Calculated properties

1. S7 Se1 Ta3 W1 (Cm, No. 8), neutral N_i, 36-atom cell, from the pure elements: rev-vdW-DF2 (remark: doubtful: it includes the strain energy of another functional's geometry) formation energy 1.22 eV